{"compound": "TiSi2-type titanium digermanide", "system": "biaxially strained by +1% in the (001) plane, cell otherwise fixed", "method": "DFT-LDA", "lowest optical phonon at the zone centre (negative if imaginary) [cm⁻¹]": 87.22}
{"compound": "TaSiC2", "space_group": "P63mc", "method": "GGA-PBEsol", "lowest optical phonon at the zone centre (negative if imaginary) [cm⁻¹]": 54.52, "resistivity from phonons at 300 K (in the basal plane) [μΩ cm]": 43.67, "resistivity from phonons at 300 K (along c) [μΩ cm]": 19.32, "electron-phonon coupling constant λ": 0.545, "electrons' mean free path at 300 K [nm]": 4.825}